Calculated properties

Q: What does HSE06 on r2SCAN geometries give for an O atom (bonded to 1 In, 2 Ga and 1 Zn; 3.86 Å from the defect) at interstitial H (charge -1; as a hydroxyl; nearest metals Ga at 2.4 Å, In at 2.5 Å, In at 2.6 Å, In at 2.8 Å and Ga at 3.0 Å) in low-density a-InGaZnO4 (ρ = 4.75 g/cm³) (remark: such values missed their lab check; a learned potential made the glass; it may ionize in a larger cell; metals trap two of the electrons, and in HSE06 such forms are almost never as stable as charge +1; the sign means little, as η is near 1)?
A: The quadrupole coupling C_Q of ¹⁷O is -3.56 MHz.